DFT results

Crystal & Space group & Case & Method & Remark & Result \\
\hline
Ir(111) surface with a 1/4 ML (2×2) oxygen overlayer in fcc hollow sites & - & C atom (bonded to H and 2 C, and to Ir of the surface; C-C 1.49 to 1.54 Å, C-surface Ir 2.10 Å) of intact adsorbed pyrrole, coverage 0.98 per nm² & r2SCAN+rVV10 & a bond of the surface opens & bond length C-H 1.09 Å; height above the adsorbate-free surface's top heavy atom 0.8 Å \\
transition state of the gas-phase ligand exchange Ru(EtCp)(dmpd) + AlH3 → RuH(EtCp) + AlH2(dmpd) & - & singlet path, step 1 of 2; dmpd: 2,4-dimethylpentadienyl & ωB97X-D3(BJ) & - & magnitude of the imaginary frequency 420 cm-1; Ru-Al distance (additional bond between the two reactants) 2.97 Å; Ru-Al Mayer bond order (additional bond between the two reactants) 0.22; total Hirshfeld charge on the first reactant's atoms 0.37 e \\
wurtzite AlN with B on 25% of the cation sites, with the dopants filling adjacent basal planes in turn & - & stress-free, Al36B12N48 cell, uniform polarization reversal through the layered hexagonal structure & GGA-PBEsol & - & spontaneous polarization (half the charge switched along c) 146.9 μC/cm² \\
wurtzite AlN with Dy on 4.17% of the cation sites & - & stress-free, one quasi-random Al46Dy2N48 cell, lowest unconstrained path found for polarization reversal in 48 formula units & HSE06 on r2SCAN+rVV10 geometries & not checked against measurements & switching barrier 80.6 meV per formula unit \\
gaseous triazole & - & name: 1,2,4-triazole & ωB97M-V//ωB97X-D3(BJ) & - & C 2p share of the orbital emptied by vertical ionization 52 %; N 2p share of the orbital emptied by vertical ionization 47 %; root-mean-square radius of the orbital emptied by vertical ionization 1.5 Å \\
clean W(110) & - & ordered monolayer of the sulfonic acid C6H6O3S (R-SO3H → RSO3* + ½ H2, R = phenyl), 3.54 molecules per nm², 1 per cell & rev-vdW-DF2 & this kind of calculation missed its lab check; such changes were mostly too negative & change in work function on coating -3.10 eV \\
rutile TiO$_{2}$ supercell (16 formula units) containing 1 oxygen vacancy and 2 Al substituting for Ti & - & lowest arrangement found, (101) film strained 50% of the way to the lattice of MoO2, space group P1, the ideal rutile cell's axes & r2SCAN+rVV10 & not checked against measurements; the rutile cell can't hold a distortion that may lower it; for one orientation of the dopants; undoped rutile TiO2 comes out much too soft; includes local shifts around the defects & mean polar displacement of Ti along a 0.017 Å; mean polar displacement of Ti along b 0.023 Å; mean polar displacement of Ti along c 0.038 Å \\
low-density a-InGaZnO$_{4}$ (ρ = 5.53 g/cm³) & - & In atom (neighbours O at 2.02, 2.07, 2.12, 2.13 and 2.64 Å; nearest metal Zn at 3.03 Å; 2.85 Å from the defect) at interstitial H (charge +1; as a hydroxyl; nearest metals Ga at 2.3 Å, Ga at 2.3 Å, Zn at 2.5 Å, In at 2.9 Å and In at 3.0 Å) & LAK ΔSCF on r2SCAN geometries & not checked against measurements; a learned potential made the glass; includes a lasting rearrangement of the glass; without the cell's charged background, about 0.2 eV higher per unit of positive charge & core-level In 3d binding-energy shift (relative to its element's mean in the defect-free film) 0.03 eV \\
gas-phase dissociation SiH3(OEt) → SiH3 + OEt & - & - & r2SCAN-D4//ωB97X-D3(BJ) & not checked against measurements; a structure keeps a stray imaginary mode & bond dissociation energy at 0 K 4.33 eV \\
Si(001) surface with a 2×1 surface unit cell and Cl termination & - & neutral Ge atom on Si's site, 2.36 nm² cell & HSE06-D3(BJ)//r2SCAN+rVV10 & r2SCAN+rVV10 missed its lab check & segregation energy from the ninth atomic layer to the sixth atomic layer (negative if favourable) 0.00 eV \\
B20 rhodium silicide & P2$_{1}$3 & - & LAK & not checked against measurements & Fermi surface area summed over both spins 3.94 Å⁻²; mean Fermi velocity 3.35 ×10⁵ m/s; density of states at the Fermi level 0.123 states/(eV atom) \\
YAG (Y3Al5O12) & Ia-3d & interstitial Ru & DD-RSH-CAM & a lower state may be missing; less sure for a partly filled d or f shell; a charge may not be stable; an unsure finite-size correction; the carriers may be the host's own; the host's gap may be too wide; this method missed its lab check & transition level above valence band (+6/+5) 0.27 eV; transition level below conduction band (+6/+5) 7.81 eV \\
nonpolar orthorhombic Pbcn polymorph of Hf$_{0.5}$Zr$_{0.5}$O$_{2}$ at cation fractions of 6.25% In and 6.25% Ta & - & stress-free, one quasi-random Hf14Zr14In2Ta2O64 cell & r2SCAN+rVV10 & - & mean Bader charge of In 2.04 e; mean Bader charge of Hf 2.73 e; mean Bader charge of Zr 2.71 e; mean Bader charge of Ta 3.05 e; mean Bader charge of O -1.35 e \\
HfO$_{2}$ (polar orthorhombic Pca2₁) doped with Ca on 6.25% of the cation sublattice and charge-balanced by vacancies on 3.12% of O sites & - & (001) film at +2% biaxial strain, one quasi-random Hf30Ca2O62 cell & r2SCAN meta-GGA & not checked against measurements & mean static permittivity (at fixed strain) 24.0; static permittivity normal to the film (at fixed strain) 25.4; mean optical permittivity 4.56; static permittivity along the long axis a (at fixed strain) 20.6; static permittivity along b (at fixed strain) 26.1; static permittivity along the polar axis c (at fixed strain) 25.4 \\
gas-phase ion-pair formation e⁻ + Au(PMe3) → Au⁻ + PMe3⁺ + e⁻ & - & - & CCSD(T)//ωB97X-D3(BJ) & not checked against measurements & thermochemical threshold energy at 0 K 6.96 eV \\
IrAl & Pm-3m & free-standing 0.57 nm diameter [110] nanowire, 8 atoms per repeat, as Al4Ir4 & r2SCAN meta-GGA & not checked against measurements & excess energy over the bulk crystal (0 K) 1.710 eV/atom; excess energy per nominal surface area (0 K) 2.90 J/m² \\
gas-phase reaction Ni(dmap)2 + H2O → Ni(OH)(dmap) + Hdmap & - & dmap: 1-dimethylamino-2-propoxo & ωB97M(2)//PBE0-D3(BJ) & not checked against measurements; the saddle lies below the separated products; far from the other functionals; a ground state's spin is unsure; the products need a change of spin; the barrier from the reactants' complex may be much higher & activation enthalpy at 298 K (one step, from separated reactants) 71.1 kJ/mol \\
c-indium sesquioxide & - & Mo-for-In substitution, on the In site with 6 O neighbours at a mean 2.19 Å, net spin 1 μB at charge +2 and 2 μB at charge +1, in a metastable form at charge +2 & r2SCAN meta-GGA & - & mass-weighted displacement ΔQ between the charge states (+2/+1) 1.32 amu^½ Å; largest displacement of an atom between the charge states (+2/+1) 0.11 Å \\
wurtzite AlN co-doped with Sr (25% of cation sites) and Zr (25% of cation sites) & - & stress-free, one quasi-random Al24Sr12Zr12N48 cell & r2SCAN+rVV10 & this method missed its lab check & electromechanical coupling kt² 16.7 % \\
gas-phase reaction NbCl4(SH) → NbCl4 + SH & - & - & PBE0-D3(BJ) & not checked against measurements & bond dissociation enthalpy at 298 K 213.8 kJ/mol; reaction entropy at 298 K and 1 bar 159 J/(mol K) \\
Zn(acac) adsorbed on Pt(111) & - & acac: acetylacetonate & optB88-vdW//rev-vdW-DF2 & the same calculation in rev-vdW-DF2 missed its lab check & formation energy (against Zn(s), CH4(g), H2O(g) and H2(g)) 2.96 eV \\
asymmetric 60° grain boundary (0 -1 3)/(3 -2 3) in D023 Al3Zr & - & - & r2SCAN meta-GGA & not checked against measurements & grain boundary energy 1.11 J/m² \\
a-SiO$_{2}$ with 4.1 OH/nm² & - & etch step (*O)SiF3 + HF(g) + H2O(g) → *OH + H2O(g) + SiF4(g) (HF breaking the last Si-O back bond, with H2O as the proton's relay; once the site has reacted with 2 HF), at a site where one Si atom starts bonded to F at 1.56, F at 1.57, F at 1.57, O at 1.60 Å, 1.45 nm² cell & r2SCAN+rVV10 & one patch of a glass that a learned potential made; one site of one small amorphous model; the surface is metastable, as it has a lower form & zero-point correction to the co-adsorption energy of both molecules before reaction 0.18 eV; zero-point correction to the reaction energy (from the separated reactants to the separated products) 0.08 eV \\
(2×1) Si(001) with H termination everywhere else & - & band of the antisymmetric Si-H stretch of SiH3 bonded to Si (4 modes per cell) at the reacting site after the step Si2H6(g) → SiH3* + SiH3* (at the two atoms of one dimer (bare Si and bare Si)), 2.4 nm² cell & GGA-PBEsol & not checked against measurements; the product may have lower forms & infrared intensity (per cell, field normal to the surface) 14 km/mol \\